First-principles data

formula & space group & system & functional & result \\
\hline
InGa6P7 & P1 & Zn substituting for Ga (site 2 of 3), 1 in 12 & r2SCAN+SOC & calculated max. energy gap near E$_F$ 1.801 eV; calculated energy separation between the highest filled and lowest empty states 0.000 eV \\
dicobalt silicide & Pnma & Au$_{\mathrm{Si}}$ defect, 1 of 8 replaced & MACE-MPA-0 (machine-learned potential) & substitution energy E$_{sub}$ 3.43 eV \\